First-principles data

Hg$_2$Cd$_2$MgSe$_5$ in I$\bar{4}$m2, -1.2% uniaxial strain along [110] by HSE → calculated minimum direct energy gap 0.908 eV, strain energy per atom 0.343 meV/atom, uniaxial stress σ (positive in tension) -0.315 GPa
AlGaInAs$_3$ in P3m1, -3% uniaxial strain along [0001] by TASK → calculated minimum direct energy gap 1.153 eV
Sr2Ca2Bi2S in I4/mmm, -4.5% uniaxial strain along [001] by HSE → calculated minimum direct energy gap 1.024 eV, strain energy per atom 19.72 meV/atom, uniaxial stress σ (positive in tension) -4.351 GPa
CsRbAl2S4 in C2, -3% uniaxial strain along [010] by vdW-DF3-opt1 → calculated minimum direct energy gap 3.247 eV